Calculated properties

At the rSCAN level, ordered Ta₀.₂₅Nb₀.₇₅Mo (Pmmm, no. 47) shows a density of states within about 0.2 eV of the Fermi energy of 0.586 states/eV per atom.
At the SOGGA11 level, LaAg₂Al₂ (I4/mmm, no. 139) shows a density of states within about 0.2 eV of the Fermi energy of 0.660 states/eV per atom.